We ran r²SCAN+rVV10 on the reaction GeCl3* + H* → GeCl2* + HCl(g) (elimination from an adsorbed fragment; the group's Cl leaves with the other site's H) at the two atoms of one dimer (Si-GeCl3 and Si-H) on otherwise H-covered Si(001)-2×1 (2.36 nm² cell) (remark: the path's product lies well above the lowest) and found that its zero-point correction to the reaction energy (to the separated products) is -0.09 eV. When the reaction Ga(CH3)3(g) → Ga(CH3)2* + CH3* (dissociative adsorption) at the two atoms of one dimer (bare Ge and bare Ge) on otherwise Cl-covered Ge(001)-2×1 (2.56 nm² cell) is calculated with r²SCAN+rVV10, the zero-point correction to the reaction energy (from the separated reactants to the product) is 0.11 eV. When the reaction O-H* + Si2Cl6 → O-Si(SiCl3)Cl2* + HCl (first ligand exchange; SiCl3 = trichlorosilyl) on hydroxylated monoclinic ZrO2(-111) surface bearing 4.5 bridging OH per nm² (1.33 nm² supercell) is calculated with r²SCAN+rVV10, the zero-point correction to the reaction energy (from the separated reactants to the separated products) is -0.11 eV. When the ligand transfer O* + NbCl5 → O-NbCl4* + Cl*, which hands Cl to a top Sn atom (originally bonded to 5 O) on clean SnO2(110) (rutile) (1.29 nm² surface cell) is calculated with r²SCAN+rVV10 (remark: sensitive to the slab's thickness), the zero-point correction to the reaction energy (from the separated reactants to the product) is 0.03 eV.